DFT results

We ran B3LYP-D4/C-PCM with 12 explicit outer waters on [Ti(NH3)(OH)4](aq) (five-coordinate TBP, S = 0) and found that its avg. d(Ti–NH3) is 2.268 Å, its mean Ti–OH bond distance is 1.858 Å, its total number of HBs donated to the outer solvating waters is 5 and its number of H-bonds accepted from outer-shell waters is 5.